Relaxed structures from a DFT study of the aqueous equilibrium [Ge(OH)6]²⁻ + C3H6O3 ⇌ [Ge(C3H4O3)(OH)4]²⁻ + 2 H2O; ligand, in any protonation state: L-lactate

They can include metastable forms and fragments. Learned potentials proposed many of the starting structures.

A dissolved species (3 C, 1 Ge, 8 H and 7 O atoms, charge -2, singlet), relaxed in B3LYP-D4 in a continuum of water:
19
pbc="F F F"
Ge 1.06 -0.688 -0.278
O -0.677 -0.662 0.5
C -1.544 0.363 0.099
C -1.999 1.214 1.29
C -0.893 1.243 -0.979
O 0.317 0.938 -1.282
O -1.522 2.178 -1.505
H -2.445 -0.069 -0.385
H -1.137 1.716 1.758
H -2.728 1.977 0.979
H -2.476 0.566 2.041
O 0.476 -1.696 -1.789
O 1.513 -2.281 0.612
O 2.718 -0.36 -1.128
O 1.662 0.437 1.131
H 0.491 -2.632 -1.546
H 1.878 -2.048 1.477
H 2.723 -0.869 -1.951
H 2.584 0.672 0.956

A dissolved species (3 C, 1 Ge, 6 H and 6 O atoms, charge -2, singlet), relaxed in B3LYP-D4 in a continuum of water:
16
pbc="F F F"
Ge 0.055 0.805 1.817
O -0.311 0.654 0.043
C -0.303 -0.604 -0.623
C -1.043 -0.438 -1.95
C 1.121 -1.174 -0.856
O 1.179 -2.311 -1.393
O 2.127 -0.491 -0.505
H -0.832 -1.358 -0.012
H -0.52 0.288 -2.593
H -1.112 -1.395 -2.485
H -2.063 -0.068 -1.763
O -0.742 -0.317 2.824
O 1.857 0.82 1.873
O -0.322 2.546 2.131
H 2.134 0.393 1.023
H -1.226 2.65 2.469

A dissolved species (3 C, 1 Ge, 10 H and 8 O atoms, charge -2, singlet), relaxed in B3LYP-D4 in a continuum of water:
22
pbc="F F F"
Ge 0.914 -1.797 -0.721
O -2.265 2.832 0.265
C -0.991 2.275 0.58
C -0.839 2.094 2.088
C -0.804 0.95 -0.18
O 0.3 0.358 -0.03
O -1.763 0.56 -0.897
H -0.203 2.96 0.216
H -1.008 3.055 2.597
H 0.174 1.746 2.335
H -1.569 1.36 2.467
O 1.406 -3.516 -1.261
O -0.437 -1.614 -2
O 2.141 -1.607 0.694
O -0.345 -2.395 0.535
O 2.156 -0.88 -1.817
H -2.671 2.194 -0.356
H 2.12 -3.442 -1.91
H -1.027 -0.884 -1.718
H 2.928 -1.155 0.358
H 0.077 -2.417 1.406
H 1.708 -0.677 -2.651

A dissolved species (3 C, 1 Ge, 8 H and 7 O atoms, charge -2, singlet), relaxed in B3LYP-D4 in a continuum of water:
19
pbc="F F F"
Ge 1.148 -0.63 -0.256
O -0.522 -0.557 0.648
C -1.466 0.357 0.157
C -2.022 1.236 1.28
C -0.868 1.216 -0.971
O 0.344 0.941 -1.293
O -1.545 2.102 -1.522
H -2.314 -0.183 -0.316
H -2.46 0.598 2.062
H -1.219 1.84 1.732
H -2.806 1.911 0.906
O 0.421 -1.677 -1.69
O 1.68 -2.16 0.702
O 2.766 -0.446 -1.2
O 1.835 0.612 1.009
H 0.542 -2.605 -1.444
H 1.023 -2.34 1.39
H 2.691 -0.972 -2.009
H 2.772 0.756 0.814

A dissolved species with 12 outer waters (3 C, 1 Ge, 32 H and 19 O atoms, charge -2, singlet), relaxed in B3LYP-D4 in a continuum of water:
55
pbc="F F F"
Ge -0.142 0.091 -0.364
O -1.793 -0.073 0.557
C -2.893 0.624 0.018
C -3.716 1.299 1.113
C -2.406 1.626 -1.035
O -1.158 1.561 -1.321
O -3.195 2.421 -1.576
H -3.549 -0.077 -0.539
H -4.089 0.542 1.818
H -3.101 2.025 1.666
H -4.581 1.822 0.681
O -0.72 -1.142 -1.705
O 0.625 -1.33 0.613
O 1.317 0.487 -1.477
O 0.468 1.365 0.895
H -1.472 -1.651 -1.368
H 0.761 -1.057 1.532
H 1.17 0.096 -2.351
H 1.43 1.54 0.819
O 2.782 -2.667 -0.2
H 2.961 -3.395 0.413
H 1.978 -2.197 0.161
O -1.785 -3.458 3.297
H -1.749 -2.463 3.298
H -1.118 -3.734 3.944
O 3.782 -0.13 -0.748
H 3.688 -1.065 -0.466
H 2.859 0.098 -1.068
O -1.299 -0.13 -4.144
H -1.095 -0.499 -3.245
H -1.102 -0.854 -4.756
O -0.762 3.745 1.183
H -0.323 2.86 1.067
H -0.68 3.935 2.128
O -2.114 4.034 -3.521
H -2.503 3.456 -2.818
H -2.843 4.605 -3.802
O 0.489 0.784 3.523
H 0.481 0.997 2.548
H 1.318 0.303 3.666
O -1.789 -0.762 3.154
H -0.973 -0.295 3.443
H -1.841 -0.532 2.188
O 5.664 0.198 -2.713
H 6.357 0.742 -2.311
H 4.99 0.082 -1.998
O 3.276 1.84 1.092
H 3.584 1.088 0.531
H 3.457 1.565 2.003
O -0.774 -3.706 0.674
H -0.291 -2.847 0.614
H -1.143 -3.698 1.584
O 1.219 -2.875 -2.59
H 0.509 -2.265 -2.271
H 1.833 -2.929 -1.831
